Computed values

## AlCl2* → AlCl* + Cl* on the Al-terminated Al3Ta(110) surface
rev-vdW-DF2 results
stretched Al-Cl bond length in the TS geometry (bond breaking): 3.12 Å
ν‡ (magnitude of the imaginary frequency, fixed slab): 42 cm^-1
q_ads(TS), net Bader charge: -0.80 e
change in forward activation energy on including zero-point energy: -0.01 eV